Calculations on the (101) surface of Cs2TeI4 (I4/mmm) (12.9 Å film) with r2SCAN+D3(BJ)-ATM yield an electron affinity of 3.29 eV.
Calculations on the (11-20) Al3InN2As2 surface (P3m1, no. 156) (7.3 Å thick film) with DFT-PBEsol yield an electron affinity of 4.48 eV.
With hybrid DFT (HSE06), we obtain for the (010) surface of SrCuMnTe3 (P21/m) (4.1 Å film) an electron affinity of 4.97 eV.
Calculations on the (1 1 0) PbSe2 surface (Pa-3, no. 205) (10.1 Å thick film) with DFT-PBEsol yield an electron affinity of 3.44 eV.
With r2SCAN+D3(BJ)-ATM, we obtain for the (1 0 0) AlIn4P3Sb2 surface (I-4m2, no. 119) (8.6 Å thick film) an electron affinity of 3.86 eV.
Calculations on the (10-10) surface of MgZn2F6 (P-31m) (4.4 Å film) with vdW-DF3-opt2 yield an electron affinity of 3.85 eV.
Calculations on the (1 1 0) RhKCs2Cl6 surface (Fm-3m, no. 225) (14.9 Å thick film) with DFT (LDA) yield an electron affinity of 4.27 eV.
With hybrid DFT (HSE06), we obtain for the (1 0 0) ZnCd4Te5 surface (I-4, no. 82) (5.1 Å thick film) an electron affinity of 3.49 eV.